Simulation summary

1. Sc4Sb4SeS3 (I4mm, tetragonal): r2SCAN-L (remark: doubtful: it includes the strain energy of another functional's geometry) enthalpy of mixing ΔH_mix from the P4/nmm end members ScSbS and ScSbSe 5.575 meV per atom
2. Sc4Sb4Se3S (I4mm, tetragonal): DFT-PBEsol enthalpy of mixing ΔH_mix from the P4/nmm end members ScSbS and ScSbSe 5.606 meV per atom